We ran vdW-DF-cx on the (11-20) facet of KO3Br (No. 160) (12.1-Å-thick slab) and found that its ionization potential is 6.64 eV.